Simulation summary

| Formula | Space group | Method | Result |
|---|---|---|---|
| tetragonal Zr2AgGa2 | P4/mbm, no. 127 | r²SCAN | theoretical band gap 0.00 eV |
| ScZr4Ru | C2/m | r²SCAN | unscreened plasma frequency 3.00 eV; square root of the mean-square Fermi velocity 2.99 ×10⁵ m/s; electrical resistivity times electron MFP 18.0 ×10⁻¹⁶ Ω m²; min. plasma freq. 2.92 eV; maximum plasma frequency 3.05 eV; product of resistivity and electron mean free path along the most favourable axis 16.9 ×10⁻¹⁶ Ω m² |
| BaVF6 | P-1 | r2SCAN+U | C11 52.6 GPa; C12 38.8 GPa; C13 33.3 GPa; C22 60.3 GPa; C23 28.3 GPa; C33 59.7 GPa |
| tetragonal Y2ScAl2 | P4/mbm, no. 127 | r²SCAN | number of electrons in occupied 4d states per Y atom 2.1; DOS-weighted average of E − E_F over occupied Y 4d states -1.18 eV; number of electrons in occupied 3d states per Sc atom 1.5; DOS-weighted average of E − E_F over occupied Sc 3d states -0.85 eV; number of electrons in occupied 3p states per Al atom 2.6; DOS-weighted average of E − E_F over occupied Al 3p states -1.44 eV |
| orthorhombic Ba3Au4In4 | Immm, no. 71 | r²SCAN | absorptive part of the interband relative permittivity at 3 eV 11; absorptive part of the interband relative permittivity at 5 eV 5.1 |
| monoclinic NaFe3(SO4)2(OH)6 | C2, no. 5 | HSE | theoretical minimum vertical gap between the valence and conduction bands 3.68 eV |
| monoclinic C14H12N2NiO2 | P21/c, no. 14 | r2SCAN+rVV10 | d_NN(N–H) 1.02 Å; d_NN(H–C) 1.08 Å; d_NN(C–O) 1.30 Å; C–C nearest-neighbor distance 1.38 Å; d_NN(N–Ni) 1.82 Å |
| tetragonal SrIr2GaGe | P4/nmm, no. 129 | r²SCAN | hyperbolic bandwidth 0.00 eV; average interband ε₂ between 800 and 2500 nm 34 |